Simulation summary

Mg2Ir3Sb (space group No. 164) by HISS => computed VBM–CBM gap 0.00 eV
monoclinic HfO2 (110), 10.8 Å thick film by HSE12 => computed VBM–CBM gap 5.70 eV; vs measured: bulk HfO2 (monoclinic, P21/c): band gap = 5.7 eV
LaTlSSe (11-20) (space group No. 160), 10.7 Å thick film by HSE06 => computed VBM–CBM gap 2.18 eV
BSe (space group Fmm2), sheet, 4 layers by v2-sregTM => computed VBM–CBM gap 2.25 eV
Sc4ZrPd5 (110) (space group No. 123), 9.1 Å thick film by PBEsol => computed VBM–CBM gap 0.00 eV
TaNi2Al2Ge (space group No. 139) by optB88-vdW => computed VBM–CBM gap 0.00 eV
TiSnSSe3 (space group Cm), sheet, 1 layer by HSE06+D3(BJ) => computed VBM–CBM gap 0.00 eV
In2GaAl2As5 (space group C2), (100) surface, 18.5 Å film by LDA => computed VBM–CBM gap 0.99 eV
Sr5Nb3VO15 (space group P3m1) by r2SCAN => computed VBM–CBM gap 2.93 eV
Pt4NiCo5 (space group Cmmm) by AM05 => computed VBM–CBM gap 0.00 eV
SrScP, film, in (100) orientation,, about 10 Å thick, orientation given in the ordered crystal's axes, with zirconium in place of the outermost scandium by optB88-vdW => computed VBM–CBM gap 0.00 eV
MgCu2Zn4 (space group No. 166) by PBEsol => computed VBM–CBM gap 0.00 eV
V2FePt6 (space group P-62m), (10-10) surface, 6.4 Å film by HSE06 (remark: not the ground state) => computed VBM–CBM gap 0.00 eV
AgInSn3 (space group No. 12) by HISS => computed VBM–CBM gap 0.00 eV
TiMo11 (010) (space group No. 65), 6.6 Å thick film by HSE06 => computed VBM–CBM gap 0.00 eV
LuAP (LuAlO3), (001) surface, 7.6 Å thick film by HSEsol => computed VBM–CBM gap 4.84 eV
HfCo6Zn5 (010) (space group No. 65), 6.1 Å thick film by PBEsol+SOC => computed VBM–CBM gap 0.00 eV
RbMn3Cr2S8 (space group No. 12) by SOGGA11 => computed VBM–CBM gap 0.00 eV
ZrPd2Si2 (space group No. 36) by PBEsol => computed VBM–CBM gap 0.00 eV
Fe5As (010) (space group No. 65), 5.9 Å thick film by PBEsol => computed VBM–CBM gap 0.00 eV
Zr3Ti2Zn (110) (space group No. 123), 8.6 Å thick film by PBEsol => computed VBM–CBM gap 0.00 eV
BaScCuTe3 (space group No. 11) by mBEEF => computed VBM–CBM gap 0.55 eV
As (space group P-3m1), sheet, 1 layer by PBEsol => computed VBM–CBM gap 1.58 eV; vs measured: bulk As (amorphous): band gap = 1.18 eV (300 K)
PbCuAsF (space group P4/nmm) by HSE06 => computed VBM–CBM gap 0.00 eV
Co2PdNi (11-20) (space group No. 187), 7.7 Å thick film by HSE06 => computed VBM–CBM gap 0.00 eV
La2SeF2Cl2 (space group No. 166), freestanding sheet, 1-layer slab by vdW-DF2 => computed VBM–CBM gap 2.36 eV
ordered Sn0.25Ge1.75Te (space group No. 8) by HSE12s+SOC => computed VBM–CBM gap 0.00 eV
Hf3Zn2In, film, in (101) orientation,, film thickness ca. 12 Å, Miller indices {301} in the underlying tetragonal lattice, Ag substitution at the outermost Zn positions by HSE06 => computed VBM–CBM gap 0.00 eV
CsLiSnCl6 (11-20) (space group No. 149), 13.0 Å thick film by HSE06 => computed VBM–CBM gap 3.00 eV
TiMoSi4 (001) (space group No. 12), 21.2 Å thick film by HSE06 => computed VBM–CBM gap 0.00 eV
NbMo5 (space group No. 12) by HSE03 => computed VBM–CBM gap 0.00 eV
Mg6AgAl (space group No. 139) by PBEsol => computed VBM–CBM gap 0.00 eV